Calculated properties

Au1 Cl1 (I4_1/amd) by DFT (PBEsol) -> elastic Debye temperature θD 73.46 K
SrPd2In (P63/mmc) by HSEsol -> calculated band gap Eg 0.0 eV
Ge1 Si2 (Imma), at a pressure of 2 GPa by DFT (PBEsol) (remark: without LO-TO splitting) -> highest phonon wavenumber at q = 0 (without LO–TO splitting) 507 cm-1
Sc4SbTe4 (C2/m), -3% uniaxial strain along [001] by DFT (r2SCAN) (remark: without LO-TO splitting) -> highest phonon wavenumber at q = 0 (without LO–TO splitting) 231 cm-1
Ba1 Cu1 In1 (P-6m2) by SG4 -> N(E) within ~0.2 eV of EF 0.695 states/eV per atom, ⟨vF⟩ 5.105 10⁵ m/s, orientationally averaged unscreened plasma frequency 4.640 eV, intraband plasma energy for polarisation parallel to the basal plane 4.782 eV, Drude plasma energy ħω_p along the c axis 4.342 eV, direction-averaged ρλ 14.72 10⁻¹⁶ Ω m²
Sn2PbSi (R3m) by DFT (r2SCAN) -> crystal density 6.021 g/cm³, ⟨dNN⟩ 2.725 Å, lattice constant a 4.479 Å, c 45.03 Å, ⟨d⟩ from the Pb site to its 4 NNs 2.877 Å
BaSbAsO6 (P312) by DFT (r2SCAN) (remark: doubtful) -> reciprocal of the direction-averaged inverse hole effective mass 3.090 m_0
As3 Cs2 Mg4 Na2 Sb1 (I4mm) by r2SCAN+rVV10 (remark: doubtful: it includes the strain energy of another functional's geometry) -> energy relative to the composition-weighted average of CsNaMg2Sb2 and CsNaMg2As2 in their P4mm forms -5.886 meV per atom
GaAl3N2Sb2 (Cmm2) by MACE-MPA-0 (machine-learned potential) -> lowest zone-centre optic mode frequency (negative when imaginary) -75.90 cm-1
Bi1 P2 Se1 Y4 (P2/m) by DFT (r2SCAN) -> average volume per atom 25 Å³/atom
Mg3V2O8 (Cmce), +1.2% uniaxial strain along [001] by hybrid DFT (HSE06) -> calculated band gap Eg 5.0 eV [experiment: unstrained Mg3V2O8 (Cmce): optical gap = 3.85 eV (fundamental absorption boundary, optical absorption)]
pyrochlore Ca2Ta2O7, -3% uniaxial strain parallel to [111] by hybrid DFT (HSE06) -> calculated direct band gap 3.720 eV, E_strain 10.75 meV per atom, σ_uniaxial (tensile > 0) -8.984 GPa
Ni3 S1 (Cmcm), +3% (001) biaxial strain by r2SCAN+rVV10 -> N(E) within ~0.2 eV of EF 0.976 states/eV per atom, E_strain 12.77 meV per atom, mean in-plane stress σ∥ (positive = tensile) 5.762 GPa
Cl4 I2 Rb2 Se1 (I4/m) by DFT (r2SCAN) -> formation energy per atom -1.2 eV/atom
As1 Ga4 In1 P4 (R3m) by hybrid DFT (HSE06) -> calculated direct band gap 1.671 eV, reciprocal of the direction-averaged inverse hole effective mass 0.243 m_0
Ag2In (R3m) by DFT (PBEsol) -> N(E) within ~0.2 eV of EF 0.321 states/eV per atom, orientationally averaged unscreened plasma frequency 7.944 eV, intraband plasma energy for polarisation parallel to the basal plane 7.859 eV, Drude plasma energy ħω_p along the c axis 8.109 eV, direction-averaged ρλ 9.797 10⁻¹⁶ Ω m², basal-plane ρλ 9.524 10⁻¹⁶ Ω m²